DFT results

MgTiSiO₅ in No. 1 | r²SCAN shifted to the HSE06 gap | RI at 589 nm (vibration direction 8° from b) 1.90 | refractive index at 589 nm for light polarized almost perpendicular to the bc plane 1.96 | refractive index n for 589 nm light polarised at 8° to the c axis 2.07